{"formula": "B-Ta2O5", "sg": "C2/c", "case": "interstitial Mo", "xc": "DD-RSH-CAM", "remark": "a lower state may be missing; less sure for a partly filled d or f shell; a charge may not be stable; this method missed its lab check", "E(+3/+2) - E_VBM [eV]": 4.26, "E_CBM - E(+3/+2) [eV]": 1.39, "E(+2/+1) - E_VBM [eV]": 4.28, "E_CBM - E(+2/+1) [eV]": 1.38, "E(+1/0) - E_VBM [eV]": 4.52, "E_CBM - E(+1/0) [eV]": 1.13}
{"formula": "Rh_Si defect in the topmost plane of the Si-terminated (111) surface of CoSi₂", "case": "Rh displaced from the lattice site after relaxation", "xc": "r2SCAN+rVV10 on rescaled rev-vdW-DF2 geometries", "remark": "the same calculation in rev-vdW-DF2 missed its lab check on pure metals; the thin clean slab is slightly more stable with its upper planes slid", "substitutional formation energy E_form (Rh supplied by solid rhodium, Si removed to solid silicon) [eV]": 0.17, "segregation energy E_seg with respect to the same type of site at a depth of 6.1 Å (negative if this site is favoured) [eV]": -0.22}
{"formula": "clean Cu(111)", "case": "reaction tBuCOOH → O2CtBu* + H* (by O-H scission; tBuCOOH = pivalic acid), 0.88 nm² surface unit cell, gas-phase pressure of 10 Pa", "xc": "transition-state theory on r2SCAN+rVV10", "remark": "this method missed its lab check on sticking probabilities; assumes that the H is carried off", "log10 of the site-normalized net reaction rate in s⁻¹ at 150 °C, with competing channels neglected": 3.8, "log10 of the site-normalized net reaction rate in s⁻¹ at 250 °C, with competing channels neglected": 3.1, "log10 of the site-normalized net reaction rate in s⁻¹ at 350 °C, with competing channels neglected": 2.7, "log10 of the site-normalized net reaction rate in s⁻¹ at 450 °C, with competing channels neglected": 2.4}
{"formula": "polar orthorhombic Hf₀.₅Zr₀.₅O₂ (space group 29) with cation-site Sr at 3.12% and compensating O vacancies on 1.56% of the O sublattice", "case": "(111) film with εxx = εyy = +2% in the film plane, one quasirandom Zr₁₆Hf₁₅SrO₆₃ supercell, monodomain, index 1 for the long axis, index 3 for the polarization direction relative to fluorite", "xc": "r2SCAN+rVV10", "remark": "not checked against measurements", "piezoelectric modulus e33 [C m⁻²]": -1.37, "piezoelectric modulus e31 [C m⁻²]": -2.11, "piezoelectric modulus e32 [C m⁻²]": -1.85, "piezoelectric modulus e15 [C m⁻²]": -0.40, "piezoelectric modulus e24 [C m⁻²]": 0.61}